DFT results

We ran r2SCAN on diffusion of interstitial gold in hexagonal niobium diboride (NbB2) [P6/mmm] (remark: not checked against measurements; the ideal crystal is unstable in this method) and found that its ΔE (true interstitial − most stable form, on a host atom's site) is 4.60 eV.

We ran optB86b-vdW on r2SCAN geometries on diffusion of interstitial gold in hexagonal zirconium boride (ZrB2) [P6/mmm] (remark: not checked against measurements) and found that its ΔE (true interstitial − most stable form, on a host atom's site) is 4.48 eV.